DFT results

| Crystal | Symmetry | Case | Theory | Remark | Result |
|---|---|---|---|---|---|
| nickelous oxide (NiO) | - | freestanding sheet | LDA | - | magnetic moment 0.3 μB/atom |
| monoclinic hafnium(IV) chloride (HfCl4) | P2/c | -1% uniaxial strain along [001] | PBE+D3(BJ) | - | distance from chlorine to the furthest atom in its first coordination sphere 2.649 Å; ⟨ε⊥⟩ 0.274 % |
| rhombohedral GeSi13 | R3m | - | GFN1-xTB (tight binding) | - | theoretical bandgap 0.4 eV |
| orthorhombic germanium(II) fluoride (GeF2) | Pnma | -1.5% biaxial strain in the (010) plane | PBE+D3(BJ) | - | distance from germanium to the furthest atom in its first coordination sphere 2.000 Å; out-of-plane strain normal to (010) 0.642 % |
| CsRbTl2Cl6 | F-43m | - | LAK | - | theoretical bandgap 1.4 eV |
| orthorhombic AlAsInSb | Pmm2 | on the lattice of InGaSbAs | WC | - | theoretical bandgap 0.0 eV |
| La3Si2 | P4/mbm | -1.5% biaxial strain in the (110) plane | SevenNet-0 (machine-learned potential) | - | strain energy 2.560 meV/atom; direction-averaged in-plane stress σip (positive for tension) -1.004 GPa |
| trigonal B2NP | P3m1 | - | r2SCAN+rVV10 | - | theoretical minimum direct band gap 1.057 eV |
| trigonal Al2Bi3Ga | P3m1 | - | PET-MAD-S 1.6 (machine-learned potential) | - | volume per atom 32 Å3/atom |
| monoclinic O4TiV | P21/c | -1% biaxial strain in the (001) plane | PET-OMat-S (machine-learned potential) | - | volume per atom 10 Å3/atom |
| orthorhombic Ca2O6RuTi | Pmm2 | - | MACE-MPA-0 (machine-learned potential) | - | ΔHf -2.5 eV per atom |
| rhombohedral CdGeMgO6Sn | R3 | - | PBE | doubtful: it includes the strain energy of another functional's geometry | ΔHf -1.7 eV per atom |